DFT results

## hydrogenated amorphous silicon carbonitride (SiCN:H) with 39% H (modelled as Si36N22C28H54), reaction Si-N + HBr → Si-Br + H-N of one molecule with one Si-N bond, at the bond with the lowest transition state found
r2SCAN on r2SCAN+rVV10 geometries results
remark: barely checked against measurements; the glass is a bond-switching model; probably about 0.2 eV too low, to judge by coupled cluster on molecules
E_act with respect to the molecule's most favorable state next to the bond: 0.33 eV

## a-HfO2 (6.7 OH/nm²), reaction C4H10O3P* + H2O → BuPO3H2 + OH* at a full inhibitor layer of butylphosphonic acid (bound by BuPO3H2 + OH* → PC4H10O3* + H2O; 3.3 per nm²), 1.19 nm² supercell, gas pressure 10 Pa
transition-state theory on r2SCAN+rVV10 results
remark: this method missed its lab check on layers' densities and losses; one patch of a glass that a learned potential made; the saddle may be that of another motion
log10 of the reverse rate constant in s⁻¹ at 250 °C: 11.6
base-10 logarithm of the reactive sticking coefficient, 250 °C: -16.0

## a-Al2O3 (7.2 OH/nm²), bis(ethylbenzene)molybdenum adsorbed on a full inhibitor layer of aniline (bound by aniline + OH* → C6H6N* + H2O; 4.5 per nm²), less one molecule per cell,, 1.11 nm² supercell
transition-state theory on rev-vdW-DF2//r2SCAN+rVV10 results
remark: not checked against measurements; one patch of a glass that a learned potential made; the slab has a lower form; with estimated vibrations
Arrhenius activation energy E_a,des for desorption of the intact molecule, T = 250 °C: 0.67 eV
common logarithm of k_des in s⁻¹ for the molecularly adsorbed species leaving intact at 150 °C: 10.5
common logarithm of k_des in s⁻¹ for the molecularly adsorbed species leaving intact at 250 °C: 12.0
common logarithm of k_des in s⁻¹ for the molecularly adsorbed species leaving intact at 350 °C: 13.0

## 4H-carborundum [P63mc, No. 186], B_C defect, C_k site, net magnetic moment 1 μB when the charge is 0 and 0 μB when it is -1
HSE06 + one-dimensional multiphonon theory results
remark: from an extrapolated curve; near or past the s-wave limit, so it only shows fast capture; such values missed their lab check badly, and real capture can be far faster
σ_p (direct multiphonon, 300 K, q = -1): 3.3e-13 cm²
σ_p (direct multiphonon, 150 K, q = -1): 6.2e-13 cm²
σ_p (direct multiphonon, 450 K, q = -1): 2.4e-13 cm²
C_p (300 K, direct multiphonon capture, defect charge q = -1 before capture): 3e-06 cm³/s
thermal activation energy of σ_p near 300 K, hole capture by the defect in charge state -1: -0.02 eV